amorphous InGaZnO$_4$ with a low mass density of 5.53 g cm⁻³, O atom (bonded to 1 In, 2 Ga and 1 Zn; to 1 In and 2 Ga without the defect; 3.12 Å from the defect) at interstitial H (charge +1; as a hydroxyl; nearest metals Zn at 2.6 Å, In at 2.7 Å, In at 2.8 Å, Ga at 3.2 Å and Ga at 3.2 Å) by HSE06 on r2SCAN geometries (remark: such values missed their lab check; a learned potential made the glass; includes a lasting rearrangement of the glass) => quadrupole coupling C_Q of ¹⁷O 4.71 MHz